Calculated properties

SiHI3 (#173), at p = 2 GPa by r2SCAN+D3(BJ) → calculated band gap 3.39 eV